Computed values

* tetragonal NbBO₄ (space group I4₁/a): r2SCAN net magnetic moment 0.0 μB per atom
* monoclinic Sc₂Si₄O₁₁ (space group C2/c): HSEsol net magnetic moment 0.0 μB per atom
* orthorhombic LaGaAs₂ (space group Cmc2₁): r2SCAN net magnetic moment 0.0 μB per atom
* monoclinic Al₂PON₃ (space group P2₁/m): r2SCAN net magnetic moment 0.0 μB per atom
* RaPtH3 (space group I4/mmm): r²SCAN+rVV10 net magnetic moment 0.0 μB per atom
* rhombohedral LaAc₃Si₃ (space group R3c): HSEsol net magnetic moment 0.0 μB per atom
* rhombohedral Cd₆InSb₄I₃ (space group R3): r²SCAN+rVV10 net magnetic moment 0.0 μB per atom
* monoclinic NaSbSe₂ (space group C2/c): r²SCAN+rVV10 net magnetic moment 0.0 μB per atom
* tetragonal K₅MnZrNbO₅F₆ (space group P4): r²SCAN+U+rVV10 net magnetic moment 0.0 μB per atom
* rhombohedral Mg₃Al₄C₄Se (space group R3̄m): r2SCAN net magnetic moment 0.0 μB per atom
* tetragonal Cs₂PbGe (space group I4̄2d): r2SCAN net magnetic moment 0.0 μB per atom
* orthorhombic NbAl₄ (space group Cmcm): r2SCAN net magnetic moment 0.0 μB per atom